Relaxed structures from a DFT study of these cases:
- N on O's site with added H near the interface of amorphous Al2O3 on amorphous InGaZn4O7
- N on O's site near the interface of amorphous Al2O3 on amorphous InGaZn4O7

They can include metastable forms and reference structures, such as a clean host or a free molecule. Learned potentials proposed many of the starting structures, and made any amorphous part.

A periodic cell (Al52Ga11HIn11NO154Zn44, charge +5, net moment 1 μB), relaxed in HSE06:
274
Lattice="11 0 0 0 11 0 0 0 25.5228" pbc="T T T"
Zn 3.608 4.437 0.003
Zn 0.617 1.404 0.117
O 5.568 3.965 0.149
O 8.613 7.778 0.201
Al 10.758 4.631 0.35
Zn 2.299 7.032 0.399
Zn 10.567 7.911 0.375
Zn 5.154 8.687 0.395
Ga 6.718 0.525 0.484
In 7.618 5.864 0.641
O 7.074 9.761 0.607
O 3.262 8.893 0.783
Zn 8.661 2.372 1.372
O 3.035 5.619 1.421
O 6.067 7.229 1.45
O 3.953 1.922 1.625
O 10.463 1.597 1.775
O 7.773 4.035 2.029
O 6.911 1.401 2.09
O 0.925 7.608 2.111
In 7.769 8.476 2.133
In 5.73 3.213 2.17
O 10.877 4.509 2.151
Zn 4.504 6.525 2.343
Zn 1.409 5.706 2.557
O 8.745 6.647 2.602
Zn 2.394 8.926 2.58
Zn 10.63 10.92 2.684
Ga 3.052 0.991 2.936
O 1.646 10.724 2.945
O 9.522 9.38 3.015
Zn 0.336 2.798 3.139
O 4.89 4.873 3.305
Zn 10.466 7.665 3.43
In 8.949 4.832 3.591
O 3.793 7.888 3.604
Zn 6.287 0.555 3.723
O 6.96 9.584 3.698
O 4.351 10.965 3.74
O 2.174 2.425 3.796
O 5.417 2.451 4.23
Zn 5.247 8.934 4.383
O 1.956 5.436 4.468
In 3.46 3.853 4.553
O 10.164 3.38 4.694
Ga 8.649 10.023 4.658
O 10.251 0.19 4.78
Zn 5.77 5.719 4.794
O 0.944 8.435 4.821
Zn 1.064 10.409 4.897
Zn 2.594 7.291 5.025
O 9.901 6.357 5.068
O 7.556 4.946 5.228
O 7.636 0.48 5.375
Zn 4.191 0.5 5.59
O 6.34 7.341 5.575
In 0.33 4.853 5.714
Zn 9.361 1.623 5.869
In 6.449 3.093 5.888
Ga 8.111 6.816 5.913
O 8.849 8.673 5.957
O 4.757 4.477 6.084
O 4.93 9.723 6.15
O 2.324 0.227 6.156
In 10.756 8.002 6.475
O 1.645 3.56 6.692
O 3.208 7.616 6.841
Zn 6.527 10.725 6.811
Zn 1.341 1.657 6.897
O 5.318 1.464 6.955
O 8.044 2.611 7.148
Zn 5.25 8.081 7.16
Zn 2.765 9.541 7.216
O 0.386 6.187 7.418
O 10.546 1.421 7.591
O 0.823 9.196 7.736
Zn 4.539 5.149 7.844
O 8.496 6.704 7.785
Zn 2.069 6.908 8.213
Zn 4.015 1.093 8.382
O 6.616 9.639 8.41
Ga 1.766 3.818 8.525
O 5.532 6.707 8.51
Zn 10.93 10.716 8.469
Zn 6.802 2.186 8.57
Zn 9.592 2.804 8.607
O 3.714 10.227 8.795
O 2.403 2.103 8.894
O 5.746 3.953 8.932
O 2.92 5.174 8.924
Zn 7.119 5.564 8.938
Zn 10.032 5.693 8.861
In 8.114 8.39 9.008
O 0.188 4.056 9.428
O 8.553 4.375 9.445
O 9.352 9.982 9.534
O 5.446 1.392 9.794
Zn 5.481 10.277 10.01
O 8.374 1.901 10.088
O 2.21 7.508 10.075
O 1.003 10.803 10.174
Ga 4.974 3.079 10.347
O 10.164 6.903 10.4
Zn 5.453 7.306 10.35
O 7.403 7.093 10.512
In 2.706 9.526 10.475
Ga 8.313 0.148 10.612
Zn 3.169 5.567 10.845
In 1.895 1.586 10.902
Ga 8.251 3.536 11.09
O 4.584 8.813 11.11
Zn 10.649 9.823 11.141
O 3.393 3.452 11.179
Ga 0.78 7.154 11.15
O 6.967 10.193 11.29
Zn 0.063 4.359 11.467
O 3.279 0.21 11.618
O 6.383 3.591 11.612
O 0.187 2.441 11.717
O 4.747 6.139 11.868
Zn 8.772 6.788 11.856
O 9.203 4.819 12.085
O 1.52 5.683 12.119
O 9.392 10.904 12.116
H 6.275 2.807 12.19
O 0.536 8.578 12.205
Ga 10.038 1.48 12.747
Zn 5.929 5.228 12.923
Zn 4.698 8.065 12.899
O 5.207 1.687 12.959
O 8.414 2.428 12.975
Zn 7.54 9.518 12.985
Zn 3.171 3.523 13.079
Al 3.694 0.643 13.246
O 2.414 1.83 13.451
O 8.691 7.928 13.66
Al 2.132 6.264 13.816
O 3.01 7.779 13.759
Zn 8.963 4.312 13.998
Zn 10.704 8.302 13.957
O 6.134 8.501 14.142
N 5.596 2.137 14.17
O 7.089 4.834 14.282
O 3.127 4.874 14.319
O 4.08 10.272 14.274
O 10.551 1.06 14.377
Ga 7.505 1.659 14.356
O 7.192 10.836 14.544
O 10.69 3.892 14.575
Zn 1.034 2.274 14.69
O 0.674 6.748 14.66
O 1.042 9.658 14.694
Al 2.728 9.157 14.852
O 4.696 1.831 15.045
Al 7.566 7.782 15.261
Al 5.626 9.944 15.283
Al 0.118 10.892 15.515
Al 6.503 4.919 15.988
O 8.032 1.682 16.08
O 9.607 10.16 16.118
O 1.76 3.451 16.219
O 5.001 3.988 16.232
Al 3.24 4.515 16.177
O 6.468 6.668 16.193
Al 0.018 4.072 16.261
Al 7.935 10.839 16.33
O 2.636 6.243 16.375
Al 0.927 6.804 16.397
O 6.96 9.126 16.414
O 1.127 0.877 16.481
O 9.016 7.425 16.453
O 3.289 9.018 16.474
O 5.565 0.194 16.689
O 8.015 4.439 16.791
Al 5.088 2.05 16.925
O 10.789 5.627 17.014
O 0.609 8.383 17.153
Al 9.871 8.791 17.209
O 10.197 2.997 17.301
Al 1.813 2.103 17.469
Al 8.32 2.741 17.529
Al 9.018 5.766 17.599
O 3.533 1.732 17.763
Al 2.215 9.048 17.841
Al 6.479 7.521 17.852
Al 3.497 6.328 17.954
O 6.391 2.58 18.08
O 3.264 4.604 18.082
O 7.768 10.977 18.076
Al 6.092 10.532 18.273
O 5.141 6.506 18.481
O 7.815 6.654 18.636
O 2.572 7.535 18.708
O 9.648 9.5 18.794
O 2.284 10.48 18.837
O 5.821 8.905 18.895
O 1.321 2.881 18.974
O 8.982 1.999 19.068
Al 10.408 3.166 19.146
O 9.371 4.705 19.106
Al 9.05 0.232 19.369
Al 3.465 0.86 19.405
O 5.198 0.389 19.53
Al 5.939 3.07 19.717
Al 2.665 4.124 19.706
O 1.285 5.422 20.007
O 4.055 2.852 20.129
O 6.617 4.674 20.085
Al 8.318 5.669 20.177
Al 5.393 5.916 20.152
O 0.872 8.616 20.228
Al 10.15 8.623 20.198
O 10.759 0.386 20.331
Al 2.019 7.173 20.378
O 9.491 7.079 20.494
Al 1.296 10.364 20.462
O 3.773 5.477 20.617
Al 5.088 8.693 20.565
O 7.88 10.868 20.674
O 2.538 0.588 20.911
O 10.664 3.159 20.953
O 3.397 8.377 21.004
Al 6.264 0.421 21.108
O 5.983 7.243 21.146
O 6.142 2.178 21.232
Al 0.64 4.559 21.404
Al 10.839 1.566 21.728
O 5.424 9.974 21.691
O 9.652 9.269 21.75
Al 4.488 2.618 21.919
O 2.25 3.877 21.922
O 8.475 5.625 22.03
O 1.921 6.682 22.119
Al 9.133 7.356 22.229
Al 8.541 10.557 22.323
Al 3.386 5.369 22.475
O 1.033 10.207 22.453
O 9.333 1.226 22.583
Al 2.432 0.413 22.689
O 4.128 1.15 22.82
O 4.809 4.12 22.812
Al 3.091 8.105 22.773
O 6.913 0.387 23.002
O 1.155 1.747 22.969
O 10.872 4.9 22.973
O 7.732 8.01 23.017
O 4.326 6.853 23.11
Al 6.081 7.287 23.079
O 10.535 7.552 23.322
O 7.637 3.472 23.413
Al 9.04 4.659 23.359
Al 10.714 9.379 23.424
Al 5.136 10.541 23.427
Al 7.963 1.759 23.548
O 3.363 9.855 23.495
Al 1.714 3.362 23.73
Al 0.922 6.407 23.671
Al 6.123 4.293 24
O 2.365 5.136 24.034
O 9.051 10.013 23.979
O 5.845 8.89 24.122
O 6.627 5.947 24.206
O 2.04 7.89 24.221
Al 7.783 8.925 24.585
O 3.117 2.798 24.666
Al 2.196 9.602 24.99
O 5.112 0.405 25.108
O 0.505 3.248 25.111
O 9.153 4.796 25.14
O 0.387 9.55 25.139
O 8.049 1.538 25.262
O 2.237 0.384 25.357
O 0.446 6.181 25.439
Al 3.689 1.4 25.472

A periodic cell (Al52Ga11HIn11NO154Zn44, charge +5, net moment 1 μB), relaxed in HSE06:
274
Lattice="11 0 0 0 11 0 0 0 25.5228" pbc="T T T"
Zn 3.605 4.431 0.012
Zn 0.616 1.397 0.119
O 5.565 3.955 0.151
O 8.615 7.772 0.191
Al 10.754 4.628 0.352
Zn 2.288 7.034 0.406
Zn 10.566 7.91 0.393
Zn 5.152 8.677 0.387
Ga 6.712 0.513 0.484
In 7.619 5.855 0.648
O 7.07 9.748 0.591
O 3.26 8.894 0.774
Zn 8.654 2.358 1.371
O 3.033 5.619 1.418
O 6.062 7.22 1.44
O 3.951 1.901 1.62
O 10.462 1.589 1.768
O 7.771 4.021 2.029
O 6.907 1.387 2.087
O 10.879 4.506 2.149
O 0.924 7.605 2.104
In 7.767 8.467 2.125
In 5.726 3.204 2.179
Zn 4.504 6.517 2.35
Zn 1.41 5.7 2.562
O 8.736 6.631 2.585
Zn 2.399 8.925 2.581
Zn 10.629 10.913 2.686
Ga 3.055 0.985 2.949
O 1.646 10.72 2.938
O 9.522 9.368 3
Zn 0.334 2.792 3.136
O 4.879 4.864 3.31
Zn 10.467 7.66 3.436
In 8.942 4.825 3.595
O 3.792 7.886 3.602
Zn 6.282 0.55 3.733
O 6.958 9.575 3.685
O 2.173 2.426 3.787
O 4.349 10.96 3.756
O 5.428 2.447 4.228
Zn 5.259 8.914 4.395
O 1.956 5.436 4.468
In 3.45 3.846 4.571
Ga 8.645 10.013 4.647
O 10.162 3.373 4.686
O 10.245 0.181 4.766
Zn 5.762 5.7 4.806
O 0.934 8.425 4.816
Zn 1.057 10.399 4.899
Zn 2.592 7.294 5.027
O 9.899 6.346 5.058
O 7.553 4.941 5.233
O 7.634 0.462 5.375
Zn 4.193 0.469 5.616
O 6.328 7.33 5.573
In 0.328 4.843 5.708
Zn 9.361 1.609 5.87
In 6.447 3.078 5.9
Ga 8.101 6.81 5.917
O 8.847 8.66 5.938
O 2.317 0.214 6.146
O 4.753 4.461 6.095
O 4.952 9.704 6.158
In 10.749 7.988 6.476
O 1.654 3.554 6.678
O 3.197 7.636 6.84
Zn 6.538 10.704 6.826
Zn 1.354 1.644 6.919
O 5.327 1.448 6.957
O 8.05 2.591 7.143
Zn 5.239 8.053 7.171
Zn 2.748 9.552 7.235
O 0.39 6.171 7.415
O 10.546 1.421 7.584
O 0.798 9.203 7.725
O 8.495 6.708 7.782
Zn 4.556 5.074 7.888
Zn 2.08 6.901 8.211
Zn 4.055 1.133 8.424
O 6.631 9.621 8.429
Ga 1.778 3.817 8.511
O 5.527 6.673 8.518
Zn 10.91 10.718 8.469
Zn 6.811 2.166 8.569
Zn 9.589 2.795 8.613
Zn 10.035 5.68 8.847
O 3.722 10.253 8.788
O 2.394 2.092 8.862
O 5.758 3.889 8.933
O 2.912 5.179 8.928
Zn 7.106 5.522 8.951
In 8.136 8.379 9.027
O 0.214 4.023 9.444
O 8.59 4.384 9.424
O 9.351 9.991 9.573
O 5.493 1.357 9.822
Zn 5.524 10.277 10.022
O 8.421 1.916 10.114
O 2.207 7.542 10.057
O 1.004 10.824 10.156
O 10.168 6.926 10.357
Zn 5.434 7.291 10.35
Ga 5.164 3.043 10.513
O 7.394 7.11 10.533
In 2.725 9.541 10.458
Ga 8.349 0.178 10.662
Zn 3.193 5.507 10.849
In 1.911 1.607 10.868
Ga 8.203 3.572 11.092
Ga 0.784 7.157 11.122
O 4.608 8.833 11.11
Zn 10.679 9.835 11.142
O 3.459 3.415 11.165
O 6.989 10.25 11.347
Zn 0.069 4.349 11.44
O 6.462 3.759 11.592
O 3.213 0.199 11.654
Zn 8.791 6.768 11.819
O 0.28 2.456 11.853
O 4.707 6.167 11.899
O 9.247 4.833 12.072
O 1.518 5.688 12.097
O 0.505 8.553 12.207
O 9.453 10.921 12.168
Ga 10.074 1.483 12.812
Zn 6.001 5.171 12.806
O 5.128 1.679 12.948
Zn 4.68 8.018 12.888
O 8.48 2.458 13.008
Zn 7.509 9.447 12.971
Zn 3.276 3.519 13.05
Al 3.643 0.635 13.269
O 2.437 1.863 13.525
O 8.672 7.933 13.684
Al 2.102 6.256 13.796
O 2.993 7.768 13.768
Zn 8.938 4.384 13.974
Zn 10.689 8.322 13.954
N 5.533 2.175 14.123
O 6.108 8.509 14.148
Ga 7.388 1.656 14.177
O 3.033 4.829 14.327
O 7.102 4.943 14.293
O 4.062 10.276 14.291
O 10.54 1.204 14.533
Zn 0.996 2.527 14.501
O 7.17 10.873 14.546
O 10.652 3.993 14.628
O 1.053 9.72 14.648
O 0.661 6.773 14.667
Al 2.717 9.152 14.843
O 4.693 1.842 15.053
Al 7.54 7.768 15.251
Al 5.594 9.945 15.277
Al 0.163 10.917 15.547
H 9.192 1.814 15.692
O 8.239 1.746 15.955
Al 6.472 4.957 15.966
O 9.608 10.147 16.058
O 1.721 3.397 16.23
O 4.981 4 16.228
Al 3.201 4.495 16.17
O 6.43 6.699 16.223
Al 0.012 4.088 16.316
Al 7.932 10.769 16.28
O 2.617 6.223 16.377
Al 0.922 6.811 16.399
O 6.965 9.148 16.387
O 8.996 7.421 16.466
O 3.288 9.014 16.466
O 5.598 0.231 16.676
O 1.052 0.714 16.738
O 7.975 4.469 16.795
Al 5.055 2.073 16.914
O 10.785 5.644 17.058
O 0.608 8.402 17.128
Al 9.873 8.798 17.184
O 10.147 2.992 17.299
Al 1.788 2.054 17.482
Al 8.993 5.799 17.591
Al 8.287 2.858 17.651
O 3.523 1.722 17.767
Al 2.215 9.056 17.835
Al 6.455 7.514 17.877
O 7.799 0.037 18.009
Al 3.477 6.313 17.952
O 6.408 2.589 18.052
O 3.248 4.587 18.078
Al 6.124 10.562 18.265
O 5.11 6.521 18.504
O 7.794 6.654 18.653
O 2.538 7.519 18.691
O 9.626 9.493 18.772
O 5.836 8.93 18.884
O 2.36 10.431 18.892
O 1.297 2.885 18.965
O 8.971 2.011 19.108
O 9.306 4.658 19.076
Al 10.416 3.153 19.166
Al 9.065 0.235 19.354
Al 3.476 0.844 19.419
O 5.227 0.424 19.514
Al 5.914 3.054 19.714
Al 2.649 4.115 19.706
O 1.267 5.41 20.005
O 4.048 2.843 20.123
O 6.594 4.66 20.069
Al 8.299 5.655 20.176
Al 5.374 5.906 20.162
O 0.861 8.612 20.221
Al 10.14 8.61 20.175
O 10.764 0.384 20.314
Al 2.004 7.167 20.371
O 9.5 7.054 20.475
Al 1.306 10.354 20.473
O 3.757 5.46 20.615
Al 5.083 8.688 20.553
O 7.875 10.86 20.641
O 2.526 0.611 20.922
O 10.664 3.16 20.962
O 3.393 8.358 20.993
Al 6.269 0.423 21.108
O 5.98 7.239 21.137
O 6.136 2.179 21.233
Al 0.64 4.56 21.418
Al 10.841 1.557 21.725
O 9.639 9.255 21.724
O 5.409 9.98 21.668
Al 4.477 2.612 21.923
O 2.248 3.865 21.921
O 8.467 5.614 22.019
O 1.913 6.67 22.112
Al 9.134 7.348 22.213
Al 8.539 10.547 22.3
O 1.022 10.208 22.443
Al 3.379 5.357 22.477
O 9.327 1.215 22.562
Al 2.423 0.415 22.704
O 4.125 1.144 22.822
O 4.807 4.115 22.809
Al 3.091 8.091 22.766
O 6.914 0.376 22.979
O 1.144 1.747 22.974
O 10.862 4.9 22.976
O 7.731 7.997 23.006
O 4.325 6.839 23.1
Al 6.081 7.275 23.077
O 10.535 7.548 23.302
O 7.634 3.46 23.41
Al 9.029 4.657 23.36
Al 10.71 9.37 23.419
Al 5.128 10.53 23.416
Al 7.964 1.746 23.543
O 3.359 9.841 23.478
Al 1.711 3.356 23.739
Al 0.916 6.404 23.672
Al 6.119 4.282 24.004
O 2.358 5.129 24.031
O 9.048 10.005 23.958
O 5.84 8.881 24.104
O 6.63 5.935 24.2
O 2.04 7.879 24.215
Al 7.785 8.915 24.575
O 3.12 2.795 24.665
Al 2.195 9.592 24.98
O 5.112 0.394 25.096
O 0.505 3.245 25.116
O 9.149 4.788 25.14
O 0.385 9.54 25.129
O 2.234 0.381 25.309
O 8.045 1.522 25.255
O 0.438 6.18 25.435
Al 3.69 1.391 25.466

A periodic cell (Al52Ga11HIn11NO154Zn44, charge +5, net moment 1 μB), relaxed in HSE06:
274
Lattice="11 0 0 0 11 0 0 0 25.5228" pbc="T T T"
Zn 3.608 4.442 0.006
Zn 0.615 1.409 0.121
O 5.567 3.966 0.153
O 8.615 7.781 0.198
Al 10.759 4.634 0.352
Zn 2.292 7.044 0.411
Zn 10.567 7.914 0.385
Zn 5.152 8.687 0.4
Ga 6.715 0.526 0.491
In 7.621 5.863 0.649
O 7.073 9.762 0.607
O 3.262 8.905 0.785
Zn 8.656 2.37 1.381
O 3.036 5.624 1.418
O 6.063 7.226 1.448
O 3.948 1.92 1.622
O 10.46 1.594 1.772
O 7.766 4.03 2.032
O 6.907 1.398 2.097
O 10.879 4.508 2.149
O 0.926 7.606 2.105
In 7.766 8.471 2.131
In 5.721 3.21 2.181
Zn 4.507 6.515 2.352
Zn 1.413 5.701 2.558
O 8.739 6.636 2.587
Zn 2.397 8.927 2.587
Zn 10.625 10.915 2.683
Ga 3.05 0.989 2.939
O 1.641 10.723 2.936
O 9.52 9.37 3.009
Zn 0.333 2.795 3.137
O 4.876 4.864 3.32
Zn 10.466 7.658 3.428
In 8.941 4.828 3.594
O 3.79 7.882 3.603
Zn 6.28 0.544 3.727
O 6.955 9.573 3.696
O 4.346 10.958 3.737
O 2.169 2.424 3.787
O 5.411 2.44 4.235
Zn 5.25 8.914 4.394
O 1.956 5.435 4.465
In 3.445 3.841 4.58
O 10.158 3.374 4.686
Ga 8.645 10.011 4.656
O 10.243 0.181 4.772
Zn 5.752 5.705 4.817
O 0.94 8.426 4.808
Zn 1.058 10.401 4.892
Zn 2.595 7.288 5.029
O 9.893 6.347 5.055
O 7.547 4.94 5.227
O 7.629 0.46 5.38
Zn 4.193 0.49 5.592
O 6.328 7.333 5.579
In 0.327 4.844 5.7
Zn 9.355 1.607 5.873
In 6.449 3.079 5.89
Ga 8.1 6.805 5.915
O 8.845 8.658 5.949
O 2.321 0.222 6.133
O 4.754 4.455 6.104
O 4.915 9.708 6.149
In 10.754 7.995 6.466
O 1.661 3.546 6.657
O 3.206 7.618 6.841
Zn 6.517 10.696 6.812
Zn 1.339 1.639 6.899
O 5.327 1.446 6.958
O 8.044 2.595 7.143
Zn 5.248 8.056 7.179
Zn 2.775 9.546 7.201
O 0.389 6.176 7.397
O 10.542 1.408 7.584
O 0.822 9.199 7.712
O 8.477 6.681 7.78
Zn 4.545 5.061 7.897
Zn 2.07 6.907 8.208
Zn 4.04 1.124 8.409
O 6.587 9.566 8.387
Ga 1.771 3.805 8.491
O 5.513 6.656 8.525
Zn 10.916 10.701 8.46
Zn 6.789 2.169 8.561
Zn 9.576 2.78 8.611
Zn 10.015 5.666 8.807
O 3.715 10.244 8.778
O 2.387 2.085 8.861
O 2.893 5.173 8.925
O 5.728 3.87 8.967
Zn 7.087 5.502 8.966
In 8.107 8.358 9.016
O 0.189 4.03 9.386
O 8.569 4.362 9.441
O 9.337 9.967 9.521
O 5.481 1.323 9.815
Zn 5.495 10.251 9.996
O 8.378 1.886 10.096
O 2.18 7.538 10.061
O 0.987 10.79 10.17
O 10.163 6.881 10.336
Zn 5.414 7.286 10.35
In 2.713 9.531 10.442
Ga 5.133 2.989 10.532
O 7.373 7.069 10.521
Ga 8.31 0.136 10.614
Zn 3.166 5.485 10.84
In 1.909 1.583 10.865
Ga 8.186 3.533 11.091
Ga 0.764 7.141 11.126
O 4.584 8.819 11.112
Zn 10.64 9.803 11.127
O 3.443 3.408 11.193
O 6.996 10.12 11.269
Zn 0.062 4.34 11.377
O 3.236 0.192 11.628
O 6.446 3.704 11.611
O 0.224 2.437 11.717
Zn 8.789 6.738 11.772
O 4.653 6.185 11.9
O 9.234 4.812 12.076
O 1.502 5.668 12.093
O 9.393 10.894 12.116
O 0.393 8.504 12.223
Ga 10.088 1.443 12.726
Zn 5.843 5.064 12.748
O 5.163 1.648 12.926
Zn 4.666 8.048 12.906
O 8.491 2.441 13.008
Zn 7.467 9.462 12.982
Zn 3.142 3.509 13.082
Al 3.669 0.634 13.246
O 2.413 1.819 13.494
O 8.611 7.847 13.727
Al 2.102 6.257 13.788
O 2.967 7.784 13.756
Zn 9.156 4.147 13.901
Zn 10.652 8.262 13.989
N 5.591 2.168 14.077
H 7.548 5.892 14.129
O 7.132 5.022 14.241
O 6.088 8.518 14.185
Ga 7.476 1.639 14.287
O 3.091 4.873 14.318
O 4.045 10.278 14.289
O 10.555 1.073 14.383
O 7.17 10.83 14.54
O 10.826 3.915 14.612
Zn 1.053 2.268 14.727
O 0.665 6.74 14.677
O 1.009 9.644 14.697
Al 2.7 9.156 14.852
O 4.753 1.858 15.029
Al 7.564 7.88 15.328
Al 5.577 9.963 15.298
Al 0.112 10.897 15.513
O 7.992 1.717 16.037
Al 6.485 4.974 16.086
O 9.59 10.181 16.12
O 5.01 4.046 16.191
Al 3.241 4.535 16.171
O 6.487 6.712 16.21
O 1.794 3.447 16.264
Al 0.073 4.09 16.308
Al 7.922 10.88 16.322
O 2.639 6.253 16.396
Al 0.938 6.827 16.406
O 1.12 0.874 16.495
O 9.02 7.464 16.489
O 3.288 9.031 16.471
O 6.941 9.172 16.456
O 5.55 0.204 16.699
O 8.022 4.468 16.771
Al 5.102 2.036 16.903
O 10.802 5.651 17.036
O 0.617 8.407 17.165
Al 9.884 8.828 17.226
O 10.187 3.018 17.294
Al 1.833 2.087 17.485
Al 8.319 2.75 17.507
Al 9.037 5.79 17.612
O 3.554 1.737 17.764
Al 2.226 9.069 17.849
Al 6.482 7.545 17.889
Al 3.498 6.331 17.973
O 7.77 0.02 18.07
O 6.388 2.616 18.056
O 3.29 4.606 18.092
Al 6.102 10.542 18.278
O 5.151 6.509 18.48
O 7.813 6.658 18.646
O 2.585 7.554 18.716
O 9.643 9.526 18.806
O 2.294 10.504 18.841
O 5.825 8.92 18.916
O 1.32 2.885 18.974
O 8.975 2.02 19.06
Al 10.404 3.175 19.147
O 9.374 4.719 19.105
Al 9.051 0.256 19.373
Al 3.484 0.882 19.422
O 5.216 0.408 19.534
Al 5.94 3.071 19.71
Al 2.669 4.129 19.713
O 1.289 5.436 20
O 4.055 2.846 20.131
O 6.62 4.675 20.08
Al 8.321 5.675 20.184
Al 5.398 5.918 20.159
O 0.874 8.635 20.225
Al 10.151 8.64 20.205
O 10.762 0.408 20.332
Al 2.018 7.19 20.381
O 9.493 7.093 20.493
Al 1.3 10.383 20.468
O 3.78 5.48 20.616
Al 5.089 8.699 20.581
O 7.886 10.882 20.676
O 2.549 0.595 20.922
O 10.662 3.176 20.951
O 3.398 8.384 21.011
Al 6.271 0.432 21.117
O 5.987 7.247 21.148
O 6.148 2.19 21.232
Al 0.642 4.576 21.401
Al 10.84 1.584 21.731
O 5.428 9.985 21.695
O 9.654 9.282 21.754
Al 4.495 2.623 21.924
O 2.251 3.889 21.91
O 8.478 5.633 22.03
O 1.921 6.69 22.118
Al 9.136 7.366 22.231
Al 8.546 10.57 22.328
Al 3.388 5.374 22.475
O 1.032 10.22 22.457
O 9.336 1.24 22.587
Al 2.433 0.422 22.702
O 4.135 1.157 22.826
O 4.812 4.128 22.811
Al 3.094 8.11 22.78
O 6.917 0.397 23.002
O 1.158 1.763 22.962
O 10.873 4.909 22.971
O 7.733 8.017 23.017
O 4.329 6.857 23.11
Al 6.084 7.29 23.087
O 10.539 7.561 23.319
O 7.638 3.479 23.414
Al 9.041 4.667 23.362
Al 10.716 9.388 23.43
Al 5.137 10.544 23.432
O 3.366 9.857 23.495
Al 7.965 1.767 23.556
Al 1.715 3.371 23.73
Al 0.923 6.413 23.674
Al 6.123 4.297 24.006
O 2.364 5.141 24.028
O 9.052 10.022 23.982
O 5.845 8.893 24.123
O 6.631 5.95 24.208
O 2.042 7.893 24.225
Al 7.786 8.931 24.588
O 3.121 2.807 24.661
Al 2.197 9.607 24.991
O 5.112 0.408 25.109
O 0.507 3.253 25.11
O 9.154 4.798 25.141
O 0.388 9.553 25.143
O 2.235 0.395 25.327
O 8.044 1.542 25.267
O 0.445 6.184 25.437
Al 3.69 1.407 25.467
